intermetallic Yb3AgIn2 (space group No. 164); r²SCAN; shear modulus of elasticity 22.4 GPa; Young modulus 58 GPa
KPt2ScS6 (potassium platinum scandium sulfide) (space group No. 12); r²SCAN; volume 25 Å³ per atom
Lu3O3(BO3) (space group Pnma); r²SCAN; crystal density 8.68 g/cm3; formation energy ΔEcp relative to the most competing phases 61 meV/atom; cohesive energy (E_coh) 7.16 eV/atom
MnSn2Te2I2 (space group R-3m); r2SCAN+rVV10; net spin moment 0.0 μ_B/atom
lithium tungsten oxide(IV); r²SCAN; formation energy from the elements -2.4 eV/atom; vs experiment: Li2WO4 (R-3): formation enthalpy = -1603 kJ/mol
CePdSb (cerium palladium antimonide) (space group No. 186); r²SCAN; net spin moment 0.3 μ_B/atom; vs experiment: CePdSb (hexagonal): saturation moment per atom = 0.4 μB (4.2 K, magnetization isotherm)
ZrPtSn (space group F-43m); r²SCAN; volume 22 Å³ per atom
intermetallic VRh4Pt4 (space group No. 139); r²SCAN; formation energy from the elements -0.3 eV/atom
FeAg2TeO6 (space group No. 1); r²SCAN; site magnetic moment (max.) 3.19 μB; FM stabilisation energy against the most favourable competing order -12.9 meV per magnetic atom
intermetallic HfNbIr3Zn (space group No. 129); r²SCAN; bulk elastic modulus 240 GPa
Cs6PtSeI2 (space group P21/m); r2SCAN+rVV10; crystal density 4.70 g/cm3; formation energy ΔEcp relative to the most competing phases 68 meV/atom; cohesive energy (E_coh) 2.72 eV/atom
Rb3YCl6 (rubidium yttrium chloride) (space group No. 225); r2SCAN+rVV10; formation energy from the elements -2.4 eV/atom
AgCdF3 (silver cadmium fluoride) (space group No. 161); r²SCAN; formation energy from the elements -1.9 eV/atom
Cu2SiS3 (space group Imm2); r²SCAN; crystal density 3.99 g/cm3; formation energy ΔEcp relative to the most competing phases 17 meV/atom; cohesive energy (E_coh) 4.09 eV/atom; vs experiment: Cu2SiS3 (wurtzite, P63mc): density = 3.81 g/cm³ (high-temperature modification)
Rh2Si (space group Pnma); r²SCAN; formation energy from the elements -0.7 eV/atom
Na6TaNbSe8 (sodium tantalum niobium selenide) (space group No. 81); HSE; volume 26 Å³ per atom
PtCsPS4 (space group No. 140); GGA-PBE; computed VBM–CBM gap 1.8 eV
Rb2PdICl5 (space group I4mm); r2SCAN+rVV10; net spin moment 0.0 μ_B/atom
Sr2MgP2 (strontium magnesium phosphide) (space group No. 36); DD-r2SCANH with spin-orbit coupling; computed VBM–CBM gap 2.4 eV
FeAlP2O8 (space group No. 5); r²SCAN; crystal density 2.50 g/cm3; formation energy ΔEcp relative to the most competing phases 16 meV/atom; cohesive energy (E_coh) 5.62 eV/atom
BiCeBaNaO6 (space group No. 216); r²SCAN; formation energy from the elements -2.3 eV/atom
intermetallic GdMg7 (space group No. 225); r²SCAN; net spin moment 1.2 μ_B/atom
RbNaSiF6 (space group F-43m); r²SCAN; computed VBM–CBM gap 8.2 eV
alpha-chromic oxide; r2SCAN+U+rVV10; net spin moment 0.0 μ_B/atom
UTh2Sb2As3 (space group No. 129); r²SCAN; crystal density 9.12 g/cm3; formation energy ΔEcp relative to the most competing phases 9 meV/atom; cohesive energy (E_coh) 5.04 eV/atom; density of states at the Fermi energy 0.32 per eV per atom
CsKVF7 (cesium potassium vanadium fluoride) (space group No. 11); r2SCAN+U; net spin moment 0.0 μ_B/atom
Li2RuZn3 (space group P-3m1); r²SCAN; bulk elastic modulus 87 GPa
NiTeI (space group No. 131); r²SCAN (remark: the magnetic order is undecided); site magnetic moment (max.) 0.28 μB; μ0M 0.00 T; unsigned degree of spin polarisation at EF 0.0 %; FM stabilisation energy against the most favourable competing order -4 meV per magnetic atom
HoNb2Ru4Ge2 (holmium niobium ruthenium germanide) (space group No. 123); GGA-PBE; volume 17 Å³ per atom
CoRh9 (space group C2/m), transition: Néel; PBE force theorem, mean field; Néel point from molecular-field theory with force-theorem exchange constants 159 K
10H-zinc(II) sulfide; HSE; computed lowest direct bandgap 3.39 eV; vs experiment: ZnS (sphalerite, F-43m): band gap = 3.54 eV (298 K)
cobalt sesquioxide (space group No. 2); r2SCAN+U; volume 9 Å³ per atom